crystal	case	theory	remark	result
bare InP(110)	reaction NH3 → NH2* + H* (dissociative adsorption), 1.47 nm² cell	ωB97M-V//r2SCAN+rVV10	r2SCAN+rVV10 missed its lab check on barriers	activation energy from the adsorbed state 2.12 eV; E$_{TS}$ − E(separated reactants) 0.86 eV; backward reaction barrier 0.27 eV
Ge(001)-2x1:H	reaction SiHCl3(g) + H* → SiHCl2* + HCl(g) (exchange with a surface group; the two bonds swap partners) at a surface Ge atom, 2.56 nm² cell	HSE06-D3(BJ)//r2SCAN+rVV10	not checked against measurements	activation energy from the adsorbed state 1.73 eV; E$_{TS}$ − E(separated reactants) 1.26 eV; E$_{a}$,rev (from adsorbed products) 1.31 eV; energetic span of the reaction path, desorption included (largest rise from any state to a later one) 1.73 eV
(101) face of α-cristobalite (SiO$_{2}$) bearing 4.9 single silanols (≡Si–OH) per square nanometre	reaction O-H* + ZnMe2 → O-ZnMe* + CH4 (first ligand exchange), 1.63 nm² cell	HSE06-D3(BJ)//r2SCAN+rVV10 with a ωB97M-V cluster correction	r2SCAN+rVV10 missed its lab check on barriers	activation energy from the adsorbed state 0.74 eV; barrier height measured from the separated reactants 0.18 eV; activation barrier for the reverse reaction, starting from the adsorbed products 1.66 eV; overall barrier for reaction and desorption, taken as the largest uphill energy difference from any earlier to any later state 0.74 eV
Si0.5Ge0.5(100)-(2×1), with one H on each dimer atom	etch step (*Ge)(*Si)Si(OH)2 + H2O(g) + H2O(g) → (*Ge)Si(OH)3 + *SiH + H2O(g) (H2O breaking the Si-Si back bond, with a second H2O as the proton's relay; once the site has reacted with 1 H2O), at the Si that starts bonded to O at 1.64, O at 1.65, Si at 2.36 and Ge at 2.41 Å, whose 2.36 Å bond breaks, 1.22 nm² cell	HSE06-D3(BJ)//r2SCAN+rVV10 with a ωB97M-V cluster correction	r2SCAN+rVV10 missed its lab check on barriers; a lower path may exist; one random arrangement of the alloy; other bonds change too; the relay never takes the proton	activation energy from the adsorbed state 1.46 eV; energy of the transition state with respect to the infinitely separated reactants 0.50 eV; E$_{a}$,rev (from adsorbed products) 2.86 eV; overall reaction barrier, taken as the greatest climb from any state to a later one on the energy profile including desorption 1.53 eV
amorphous-phase ZrSiO$_{4}$	reaction Si-O + NH3 → Si-NH2 + H-O of one molecule with one Si-O bond, at one 1.68 Å bond picked as typical, with the attacked Si bonded to 4 O, and the leaving O to 2 Si and 1 Zr at angles of 87° and 123° to the bond	PBE0-D3(BJ) on r2SCAN+rVV10 geometries	barely checked against measurements; a learned potential made the glass; other bonds change too; probably about 0.2 eV too low, to judge by coupled cluster on molecules; the search is unsure in glasses with a metal; the highest of 3 saddles; includes the molecule's move from another atom, where it may react more easily; a higher saddle may lie on the way	transition-state energy above the molecule's lowest state beside the bond 2.53 eV
hydrogen-terminated silicon (110) with one Si-H bond per top-layer atom	etch step (*Si)SiH3 + *Si-H → *Si-*Si + SiH4(g) (SiH4 leaving, with a neighbour's H; once the site has reacted with 2 H2), 1.25 nm² cell	HSE06-D3(BJ)//r2SCAN+rVV10	r2SCAN+rVV10 missed its lab check on barriers; a higher saddle may lie on the way; the saddle covers only part of the step	kinetic barrier 1.67 eV
H-passivated diamond(110)	reaction H(g) + H* → H2(g) (abstraction by a radical) at a surface C atom, 1.07 nm² cell	RPBE//r2SCAN+rVV10	r2SCAN+rVV10 missed its lab check on barriers	activation energy from the adsorbed state -0.01 eV; E$_{TS}$ − E(separated reactants) 0.07 eV; E$_{a}$,rev (from adsorbed products) 0.62 eV; energetic span of the reaction path, desorption included (largest rise from any state to a later one) 0.08 eV
clean InSb (110) facet	reaction Si2H6(g) → SiH3* + SiH3* (dissociative adsorption; SiH3 goes to the In atom and SiH3 to the Sb atom) at two bonded surface atoms (bare In and bare Sb), 1.80 nm² cell	r2SCAN+rVV10	this method missed its lab check on barriers	activation energy from the adsorbed state 1.64 eV; E$_{TS}$ − E(separated reactants) 1.12 eV; backward reaction barrier 1.77 eV; overall activation energy, largest rise from any state to a later one 1.64 eV
β-Si$_{3}$N$_{4}$(0001) (NH$_{2}$: 6.0 nm⁻², NH: 6.0 nm⁻²)	etch step (*N)2(*NH)SiH + HF(g) + H2O(g) → (*N)2(*NH)SiF + H2(g) + H2O(g) (HF replacing H, with H2O as the proton's relay), 1.50 nm² cell	rev-vdW-DF2//r2SCAN+rVV10	r2SCAN+rVV10 missed its lab check on barriers; a higher saddle may lie on the way	activation energy from the adsorbed state 1.95 eV
amorphous ZrO2	reaction Zr-O + HBr → Zr-Br + H-O of one molecule with one Zr-O bond, at one 1.96 Å bond picked for a low transition state, with the attacked Zr bonded to 6 O, and the leaving O to 2 Zr at an angle of 146° to the bond	r2SCAN on r2SCAN+rVV10 geometries	barely checked against measurements; a learned potential made the glass; other bonds change too; probably about 0.2 eV too low, to judge by coupled cluster on molecules; the search is unsure in glasses with a metal; next to no barrier is left with zero-point energy	transition-state energy above the molecule's lowest state beside the bond 0.05 eV
hydroxylated m-HfO$_{2}$(001) with 7.6 bridging OH per nm²	reaction O-H* + O-Mg(C5H5)* → (O)2Mg* + CpH (later ligand exchange; following O-H* + MgCp2 → O-Mg(C5H5)* + CpH; the grafted Mg is bonded to two O and one OH of the surface), 1.06 nm² cell	rev-vdW-DF2//r2SCAN+rVV10	r2SCAN+rVV10 missed its lab check on barriers	barrier height ΔE‡ 1.21 eV; activation barrier for the reverse reaction, starting from the adsorbed products 0.20 eV
zinc-blende-structure ZnS(110), clean	etch step COF2(g) → COF (on 1 S) + F (on 1 Zn) (COF2 breaking its C-F bond), 1.22 nm² cell	r2SCAN+rVV10	not checked against measurements; a lower path may exist	activation energy from the adsorbed state 0.96 eV; E$_{TS}$ − E$_{separated}$ reactants 0.38 eV; backward reaction barrier 0.39 eV; overall energy barrier (largest energy rise from any state to any later state) 0.96 eV
hydroxylated β-Ga2O3(010), with 5.8 terminal OH and 5.8 bridging OH per nm²	reaction O-SnCl3* + H2O → O-SnCl2(OH)* + HCl (co-reactant's ligand exchange; following O-H* + SnCl4 → O-SnCl3* + HCl; the grafted Sn is bonded to one O and two OH of the surface), 1.37 nm² cell	RPBE//r2SCAN+rVV10	r2SCAN+rVV10 missed its lab check on barriers; a higher saddle may lie on the way; the barrier may be largely the molecule's release from another site; the saddle covers only part of the step	activation energy from the adsorbed state 0.70 eV; E$_{TS}$ − E(separated reactants) 0.61 eV; energetic span of the reaction path, desorption included (largest rise from any state to a later one) 0.70 eV
clean Si(001)-(2×1) with a top layer of Ge	reaction Te (adatom) + Ge (top layer) → Te (top layer) + Ge (adatom) (an adatom's exchange into the top layer), 2.36 nm² cell	HSE06-D3(BJ)//r2SCAN+rVV10	not checked against measurements	activation barrier, largest rise from a minimum to a saddle 1.04 eV; activation energy of the reverse step, largest rise from a minimum to a saddle 1.37 eV
bare Au(111)	reaction NH3 → NH2* + H* (dissociative adsorption), 1.16 nm² cell	rev-vdW-DF2//r2SCAN+rVV10	r2SCAN+rVV10 missed its lab check on barriers	activation energy from the adsorbed state 2.13 eV; E$_{TS}$ − E(separated reactants) 1.56 eV; backward reaction barrier 0.20 eV
hydroxylated α-Al$_{2}$O$_{3}$(0001) surface with 5.1 nm⁻² terminal and 5.1 nm⁻² bridging OH	reaction O-H* + GaMe3 → O-GaMe2* + CH4 (first ligand exchange), 1.37 nm² cell	rev-vdW-DF2//r2SCAN+rVV10	r2SCAN+rVV10 missed its lab check on barriers	activation energy from the adsorbed state 0.66 eV; barrier height measured from the separated reactants -0.09 eV; activation barrier for the reverse reaction, starting from the adsorbed products 1.75 eV
hydroxylated cubic bixbyite In$_{2}$O$_{3}$(111) with 3.4 bridging OH groups per nm²	reaction O-H* + InMe2(dmp) → O-InMe2* + NMe2Pr (first ligand exchange; dmp = 3-dimethylaminopropyl), 1.78 nm² cell	r2SCAN+rVV10	this method missed its lab check on barriers; a higher saddle may lie on the way	activation energy from the adsorbed state 0.81 eV; E$_{TS}$ − E(separated reactants) -0.44 eV; E$_{a}$,rev (from adsorbed products) 1.19 eV
otherwise clean InAs(001) with the β2(2×4) reconstruction	reaction H* + H* → H2(g) (recombinative desorption) at a threefold atom at the trench's edge and the dimer atom that it bears (In-H and As-H), 2.96 nm² cell	RPBE//r2SCAN+rVV10	r2SCAN+rVV10 missed its lab check on barriers	forward reaction barrier, E$_{a}$,fwd 1.38 eV; E$_{a}$,rev (from adsorbed products) 1.63 eV
GaP(110) at zero adsorbate coverage	etch step HF(g) → F (on 1 Ga) + H (on 1 P) (HF splitting its H-F bond, starting over Ga and P), 1.25 nm² cell	ωB97M-V//r2SCAN+rVV10	not checked against measurements	activation energy from the adsorbed state 0.31 eV; E$_{TS}$ − E$_{separated}$ reactants -0.28 eV; backward reaction barrier 0.66 eV
hydroxylated rutile SnO$_{2}$(110) (4.7 terminal OH nm⁻², 4.7 bridging OH nm⁻²)	reaction O-SnBr3* + H2O → O-SnBr2(OH)* + HBr (co-reactant's ligand exchange; following O-H* + SnBr4 → O-SnBr3* + HBr; the grafted Sn is bonded to one O and one OH of the surface), 1.29 nm² cell	rev-vdW-DF2//r2SCAN+rVV10	r2SCAN+rVV10 missed its lab check on barriers; sensitive to the slab's thickness	activation energy from the adsorbed state 0.93 eV; E$_{TS}$ − E(separated reactants) 0.29 eV; E$_{a}$,rev (from adsorbed products) 0.07 eV; energetic span of the reaction path, desorption included (largest rise from any state to a later one) 1.13 eV
uncovered GaAs (110) crystal face	etch step *GaF + HF(g) → *GaF-F + H (on 1 As) (HF splitting its H-F bond; once the site has reacted with 1 HF), 1.35 nm² cell	r2SCAN+rVV10	not checked against measurements; a higher saddle may lie on the way; the saddle covers only a later part of the step	activation energy from the adsorbed state 0.83 eV; energy of the transition state with respect to the infinitely separated reactants -0.14 eV
clean (10$\bar{1}$0) facet of wurtzite-phase ZnO	reaction N2H4 → NHNH2* + H* (dissociative adsorption), 1.34 nm² cell	r2SCAN+rVV10	this method missed its lab check on barriers; a lower path may exist	activation energy from the adsorbed state 0.70 eV; E$_{TS}$ − E(separated reactants) -1.28 eV; backward reaction barrier 0.44 eV
CuCl (110)	ligand transfer Cl* + Si(CH3)3(NMe2) → NMe2* + SiCl(CH3)3, which hands NMe2 to a top Cu atom (originally bonded to 3 Cl), 1.60 nm² cell	HSE06-D3(BJ)//r2SCAN+rVV10	r2SCAN+rVV10 missed its lab check on barriers; the whole slab distorted, so it may not be the real surface	activation energy from the adsorbed state 2.26 eV; E$_{TS}$ − E$_{separated}$ reactants 1.35 eV; reverse activation barrier relative to the adsorbed products 0.03 eV
LiF (100)	ligand transfer F* + Ti(NMe2)4 → NMe2* + TiF(NMe2)3, which hands NMe2 to a top Li atom (originally bonded to 5 F), 1.18 nm² cell	RPBE//r2SCAN+rVV10	r2SCAN+rVV10 missed its lab check on barriers; a higher saddle may lie on the way; a lower path may exist; crowded by its periodic images; the saddle may be that of another motion	activation energy from the adsorbed state 2.49 eV; E$_{TS}$ − E$_{separated}$ reactants 3.29 eV; backward barrier from an intermediate 0.08 eV